Computed values

Q: What does r2SCAN+U give for MnWCl5 [P-6]?
A: The maximum on-site magnetic moment is 4.38 μB and the saturation magnetic polarisation J_s is 0.43 T.

Task: estimate the r2SCAN meta-GGA result for Rb3Ag2Cu2O8 [P-1].
Answer: maximum on-site magnetic moment 0.11 μB, saturation magnetic polarisation J_s 0.04 T, Fermi-level spin polarization magnitude 100 % and energy of the lowest non-ferromagnetic order relative to the ferromagnetic state 26 meV per magnetic atom

Task: estimate the r2SCAN+U result for cubic CoRbBr3 [Pm-3m].
Answer: maximum on-site magnetic moment 2.64 μB, saturation magnetic polarisation J_s 0.00 T and energy of the lowest non-ferromagnetic order relative to the ferromagnetic state -84 meV per magnetic atom
When CoRbBr3 (P63/mmc) is measured, the ordered moment is 3.4 μB (for Co, 4.4 K).

Q: What does r2SCAN+U give for monoclinic Fe7Mn3Mg2O16 [Pm]?
A: The maximum on-site magnetic moment is 4.11 μB, the saturation magnetic polarisation J_s is 0.42 T and the energy of the lowest non-ferromagnetic order relative to the ferromagnetic state is -104 meV per magnetic atom.

Q: What does r2SCAN meta-GGA give for orthorhombic NiCrSi [Imma]?
A: The maximum on-site magnetic moment is 3.06 μB, the saturation magnetic polarisation J_s is 0.00 T, the Fermi-level spin polarization magnitude is 0.0 % and the energy of the lowest non-ferromagnetic order relative to the ferromagnetic state is -390.7 meV per magnetic atom.

Task: estimate the r2SCAN+U result for cubic RuNiSr2O6 [Fm-3m].
Answer: maximum on-site magnetic moment 1.73 μB, saturation magnetic polarisation J_s 0.39 T, Fermi-level spin polarization magnitude 100 % and energy of the lowest non-ferromagnetic order relative to the ferromagnetic state 41 meV per magnetic atom

Q: What does r2SCAN meta-GGA give for RbNaMn2P2 [P4/nmm]?
A: The maximum on-site magnetic moment is 3.84 μB, the saturation magnetic polarisation J_s is 0.00 T and the energy of the lowest non-ferromagnetic order relative to the ferromagnetic state is -492 meV per magnetic atom.

Q: What does r2SCAN meta-GGA give for tetragonal BeCeB5 [I4/mmm]?
A: The maximum on-site magnetic moment is 0.87 μB, the saturation magnetic polarisation J_s is 0.00 T, the Fermi-level spin polarization magnitude is 0.0 % and the energy of the lowest non-ferromagnetic order relative to the ferromagnetic state is -5 meV per magnetic atom.

Task: estimate the DFT (PBE) result for hexagonal CrKO2 [P63mc].
Answer: maximum on-site magnetic moment 2.39 μB, saturation magnetic polarisation J_s 0.00 T and energy of the lowest non-ferromagnetic order relative to the ferromagnetic state -27 meV per magnetic atom

Task: estimate the r2SCAN meta-GGA result for orthorhombic GaMnY [Imma].
Answer: maximum on-site magnetic moment 3.80 μB, saturation magnetic polarisation J_s 0.00 T, Fermi-level spin polarization magnitude 0.0 % and energy of the lowest non-ferromagnetic order relative to the ferromagnetic state -71 meV per magnetic atom

Q: What does r2SCAN meta-GGA give for triclinic Mo8Cu4Gd4K7O40 [P1] (remark: the magnetic order is undecided)?
A: The maximum on-site magnetic moment is 6.88 μB, the saturation magnetic polarisation J_s is 0.01 T and the energy of the lowest non-ferromagnetic order relative to the ferromagnetic state is 0.0 meV per magnetic atom.

Q: What does r2SCAN+U give for orthorhombic TiFe2NiO6 [Imma]?
A: The maximum on-site magnetic moment is 3.97 μB, the saturation magnetic polarisation J_s is 0.05 T and the energy of the lowest non-ferromagnetic order relative to the ferromagnetic state is -114 meV per magnetic atom.

Q: What does r2SCAN+U give for FeNbV2O8 [Cmmm]?
A: The maximum on-site magnetic moment is 3.98 μB, the saturation magnetic polarisation J_s is 0.00 T and the energy of the lowest non-ferromagnetic order relative to the ferromagnetic state is -33 meV per magnetic atom.

Task: estimate the r2SCAN+U+rVV10 result for orthorhombic VCl2 [Pnn2].
Answer: maximum on-site magnetic moment 2.50 μB, saturation magnetic polarisation J_s 0.00 T and energy of the lowest non-ferromagnetic order relative to the ferromagnetic state -100 meV per magnetic atom

Q: What does PBE+U give for orthorhombic VO2 [Pmn21] (remark: the magnetic order is undecided)?
A: The maximum on-site magnetic moment is 0.83 μB, the saturation magnetic polarisation J_s is 0.38 T and the energy of the lowest non-ferromagnetic order relative to the ferromagnetic state is 0.0 meV per magnetic atom.

Q: What does r2SCAN meta-GGA give for orthorhombic RuCsO3 [Pbcm]?
A: The maximum on-site magnetic moment is 0.42 μB, the saturation magnetic polarisation J_s is 0.12 T and the energy of the lowest non-ferromagnetic order relative to the ferromagnetic state is 0.0 meV per magnetic atom.